DFT results

Crystal & Space group & Theory & Result \\
\hline
Nd2Fe14Co3C3 & R-3m & r2SCAN & V/N 12.8 Å³ per atom \\
Pd6Sn2As & P-62m & r2SCAN & density 10.61 g/cm^3; energy above the convex hull of competing phases -4 meV per atom; atomization energy per atom 4.27 eV atom⁻¹; total density of states (TDOS) at EF 0.20 per eV per atom \\